* Fe$_{4}$SiP$_{3}$ in Pm: r²SCAN total magnetic moment per atom 0.00 μB/atom
* Sc2Ni3Be14 in R-3m: r²SCAN total magnetic moment per atom 0.00 μB/atom